Compound, Functional, Remark, Result
hexagonal BaAg5 (0001)/tetragonal YB4 (110), r2SCAN+rVV10, -, work of separation per unit area 2.33 J/m²; shortest interatomic distance across the interface 2.19 Å; work function difference (BaAg5 minus YB4) -1.88 eV
"crystalline MoScN2/ZrO2 interface, with 4.5 interfacial O atoms per nm²", r2SCAN, a learned potential made the glass; this method failed its lab check, "Φm,eff 4.908 eV"
hexagonal ZrTe (10-10)/hexagonal Ti2AlC (0001), r2SCAN+rVV10, -, work of separation per unit area 2.73 J/m²; shortest interatomic distance across the interface 2.68 Å; work function difference (ZrTe minus Ti2AlC) -0.24 eV
bilayer CaI2, r2SCAN+rVV10, this method failed a lab check: normal stiffness, normal interface stiffness (Knn) 27.9 GPa/nm
tetragonal MnGa (001)/cubic ZnTe (100), r2SCAN+rVV10, this method failed a lab check: work of separation, work of separation per unit area 1.82 J/m²
W (110) (Im-3m)/SnSe (100) (Pnma), r2SCAN+rVV10, -, shortest interatomic distance across the interface 2.55 Å; interface dipole potential 0.57 eV
tetragonal PtS (100)/hexagonal LaSeF (0001), r2SCAN+rVV10, -, work of separation per unit area 1.00 J/m²; shortest interatomic distance across the interface 2.43 Å; interface dipole potential 2.11 eV
orthorhombic LaRh (010)/orthorhombic AgCu2PS4 (010), r2SCAN+rVV10 with HSE06 band edges, this method failed a lab check: a barrier's change between two metals on one substrate, n-type SBH 1.20 eV; p-type SBH 1.30 eV